First-principles data

Zr4W in I4/m by EAM (force field) -> single-crystal elastic constant C11 164.2 GPa, single-crystal elastic constant C12 52.68 GPa, single-crystal elastic constant C13 112.1 GPa, single-crystal elastic constant C33 178.5 GPa, single-crystal elastic constant C44 75.74 GPa
Ga7Al in P-6m2 by PET-MAD-S 1.6 (machine-learned potential) -> single-crystal elastic constant C11 65.41 GPa, single-crystal elastic constant C12 60.01 GPa, single-crystal elastic constant C13 48.21 GPa, single-crystal elastic constant C33 66.83 GPa, single-crystal elastic constant C44 -1.58 GPa
Mg₂LuZn₄ in No. 139 by PET-OMAD-S (machine-learned potential) -> single-crystal elastic constant C11 128.8 GPa, single-crystal elastic constant C12 43.66 GPa, single-crystal elastic constant C13 33.99 GPa, single-crystal elastic constant C33 93.07 GPa, single-crystal elastic constant C44 -11.36 GPa
SrPbF6 in R-3 by DFT-r2SCAN -> single-crystal elastic constant C11 10.47 GPa, single-crystal elastic constant C12 -7.67 GPa, single-crystal elastic constant C13 5.63 GPa, single-crystal elastic constant C33 22.83 GPa, single-crystal elastic constant C44 16.70 GPa